Formula; Symmetry; Theory; Formation energy [eV/atom]
PbC2Si5; Cm; r2SCAN+SOC; 0.45